GGA-PBEsol predicts that Ni4Si4TiZr2 (Imm2, #44) has a formation energy per atom of -0.9 eV/atom. MACE-MPA-0 (machine-learned potential) predicts that Ga2PbPt2 (P63/mmc, #194) has a C44 of 41.38 GPa, a Voigt-Reuss-Hill Poisson ratio ν_VRH of 0.388, a longitudinal sound velocity vl (polycrystalline) of 3.084 km s⁻¹, a vt (polycrystal) of 1.321 km s⁻¹ and a ΘD (elastic) of 163.3 K. GGA-PBEsol predicts that SrLaZn2Si2 (C2/c) has a cell volume per atom of 22 Å³/atom. MVS predicts that As2La2MnS2Zn (P-4m2, #115) has a net spin moment of 0.0 μB/atom.